First-principles data

RbK2OCl (space group P4/mbm) by PBEsol+D3(BJ) → cell volume per atom 25.8 Å³/atom